Within LDA, NaLi2AcP2 (P-3m1) (-4.5% biaxial strain in the (0001) plane, other dimensions held) is found to have an energy relative to the unstrained cell of 39.97 meV/atom and a mean in-plane stress, positive in tension of -8.031 GPa.
ZrWSe3Te (P3m1) was studied in HSE (remark: doubtful: a label or description may not fit the structure that was computed), where its calculated band gap equals 0.00 eV.
Within r²SCAN, WAs2 (C2/m) (+1% biaxial strain in the (001) plane) (remark: without LO-TO splitting) is found to have a highest zone-center phonon frequency of 279 cm⁻¹.
Within PBEsol+SOC, ordered Cd0.5Zn0.5CuO2 (P-42m) is found to have a density of states within about 0.4 eV of the Fermi level of 0.353 states/eV per atom, a largest spin moment on one atom of 0.562 μB and a largest orbital moment on one atom, in size of 0.100 μB.
Ni2In3 (P-3m1) (+0.8% [11-20] uniaxial strain) was studied in AM05, where its density of states within about 0.2 eV of the Fermi level equals 0.341 states/eV per atom.
RuIn3 (P4_2/mnm) (+2% equibiaxial strain in (110), other strain components zero) was studied in optPBE-vdW, where its energy relative to the unstrained cell equals 9.853 meV/atom and its mean in-plane stress, positive in tension equals 3.294 GPa.
Within GGA-PBEsol, Ti3C2Ga (P6_3/mmc) (remark: without LO-TO splitting) is found to have a highest zone-center phonon frequency of 673 cm⁻¹.
TlCl2Br (Cm) (at 1.5 GPa) was studied in rVV10, where its lowest optical phonon at the zone centre (negative if imaginary) equals 32.66 cm⁻¹.